Computed values

## intermetallic TaW3 (Fm-3m)
r2SCAN meta-GGA results
density of states N(E) averaged over approximately EF ± 0.2 eV: 0.378 states/eV per atom
average band velocity magnitude at EF: 7.868 10⁵ m/s